At the r2SCAN + T-matrix and Boltzmann transport level, a substitutional Si impurity at the Be site in bromellite (BeO) (q = +2, defect density 1×10²⁰ cm⁻³, without phonon-carrier scattering, orientational average) (remark: this method missed its lab check on dopants that give free carriers; the defect's scattering is probably a little low) shows a lattice thermal conductivity at room temperature with defect scattering from force-constant changes only of 227 W/m-K.

At the r2SCAN + T-matrix and Boltzmann transport level, a substitutional Bi impurity at the Si site in 4H-SiC (No. 186) (4H polytype, Si(h) site, q = +1, no phonon-carrier scattering, defect concentration 1×10²⁰ cm⁻³) (remark: this method missed its lab check on dopants that give free carriers; the defect's scattering is probably a little low) shows a κ_lat perpendicular to c at room temperature of 140 W/m-K and a κ_ph(300 K) along c of 123 W/m-K.

According to HSE06 (partly with r2SCAN force constants) + T-matrix and Boltzmann transport, Pb on In's site in zinc-blende InP (F-43m) (charge +1, no free-carrier scattering, 1e20 defects/cm³) (remark: the same calculation in r2SCAN missed its lab check on dopants that give free carriers) has a lattice thermal conductivity at room temperature with defect scattering from the mass difference only of 32.0 W/m-K.

According to HSE06 (partly with r2SCAN force constants) + T-matrix and Boltzmann transport, a substitutional H impurity at the O site in corundum-type Ga2O3 (q = +1, defect density 1×10²⁰ cm⁻³, without phonon-carrier scattering, orientational average) (remark: the same calculation in r2SCAN missed its lab check on dopants that give free carriers; the defect's scattering is probably a little low) has a lattice thermal conductivity at room temperature with defect scattering from force-constant changes only of 13.6 W/m-K.